We ran rev-vdW-DF2 on the reaction Ta(CH3O)3(NH2)* → Ta(CH3O)3* + NH2* on N-terminated ε-TaN(10-11) and found that its breaking Ta-N bond distance at the TS is 3.14 angstrom, its imaginary frequency of the transition state (magnitude, rigid slab) is 92 cm-1, its transition-state net Bader charge of the adsorbate is -0.21 e and its E_ZPE(TS) − E_ZPE(IS) is -0.09 eV.
When Ca-alloyed SrTiO3 perovskite with 5 Ca on the Sr sublattice per 8 formula units (one quasi-random cell, stress-free, space group Pm) is calculated with DFT (PBEsol) (remark: not checked against measurements), the calculated Eg is 2.34 eV.
We ran RPBE ΔSCF on r2SCAN+rVV10 geometries on a surface Ru atom (bonded to 6 Al and 4 Ru, and to C and S of the adsorbate; level with the adsorbate-free surface's top heavy atom) beside intact adsorbed COS on clean (110) surface of RuAl (at a coverage of 1.00/nm²) (remark: its lab check passed, but had no case like this; its calibration, in a metal, may not carry over; at best metastable, as a reacted form is lower) and found that its Ru 3d5/2 BE (vs. EF, one-point calibration to experiment) is 278.97 eV.
We ran PBEsol ΔSCF on r2SCAN+rVV10 geometries on a Cl atom (in AlCl2; bonded to Al) of reacted AlCl3 (split into AlCl2 (on Al and N) and Cl (on Al)) on bare AlN(10-10) (coverage 1.08 per nm²) (remark: not checked against measurements; other products may be lower) and found that its Cl 2p3/2 binding energy shift relative to Cl bonded to Al in gas-phase AlCl3 is -1.70 eV.
When gaseous RuFCl3 (name: trichlorofluororuthenium) is calculated with ωB97X-D3(BJ) (remark: a ground state's spin is unsure), the ruthenium–fluorine distance is 1.809 angstrom, the central atom–ligand distance d(Ru–Cl) is 2.167 angstrom, the Cl–Ru–Cl angle is 104 deg, the smallest Cl–Ru–F valence angle is 114 deg and the maximum Cl-Ru-F angle is 115 deg.
When Ti diffusion by exchange with a vacancy in copper dialuminide in I4/mcm, #140 (Al-substitutional, in a pair with V_Al, rich limits at Δμi = 0 or zero vacancy formation energy, whichever is reached first, without other compounds) is calculated with PBEsol on r2SCAN geometries (remark: the same calculation in r2SCAN missed its lab check; diffusion in real samples may be far faster), the activation energy of diffusion with equilibrium vacancies, Cu-rich is 1.86 eV and the activation energy of diffusion with equilibrium vacancies, Al-rich is 2.12 eV.
When a Ga atom (neighbours O at 1.85, 1.87, 1.91 and 1.94 Å; nearest metal Ga at 2.66 Å; 2.3 Å from the defect) at an O vacancy holding one H (charge 0; as H on metal; the missing O was bonded to 2 Ga and 2 Zn; nearest metals Zn at 1.8 Å, Ga at 1.9 Å, Zn at 2.2 Å, Ga at 2.3 Å and Ga at 3.2 Å) in a-Ga-Zn-O (cation ratio Ga:Zn = 5:1) is calculated with DFT (r2SCAN) (remark: not checked against measurements; a learned potential made the glass; this method's Ga and In couplings were 30 to 70% too small in two measured radicals; the isotropic part lacks core polarization; this form is never the stable one in HSE06), the isotropic hyperfine coupling a_iso of gallium-69 is 411 MHz, the ⁶⁹Ga hyperfine tensor eigenvalue closest to zero is 365 MHz, the intermediate-magnitude principal value of the ⁶⁹Ga hyperfine tensor is 373 MHz and the largest-magnitude ⁶⁹Ga A-tensor principal component is 495 MHz.
We ran DFT (r2SCAN) on an O atom (bonded to 3 In; 3.89 Å from the defect) at an O vacancy holding two H (charge +2; as one H on metal and a hydroxyl; the missing O was bonded to 1 In, 1 Ga and 2 Zn; nearest metals Ga at 1.9 Å, Zn at 2.1 Å, Zn at 2.5 Å, In at 2.6 Å and Ga at 3.5 Å) in amorphous InGaZnO4 cooled from the melt at 3 K/ps (remark: not checked against measurements; a learned potential made the glass; includes a lasting rearrangement of the glass; without the cell's charged background, about 0.2 eV higher per unit of positive charge; with the core hole its sign may differ) and found that its ΔEB(O 1s, initial state) with respect to the pristine-film O average is -0.55 eV and its initial-state contribution to the O 1s binding energy shift, referenced to the same atom with no defect present is 0.02 eV.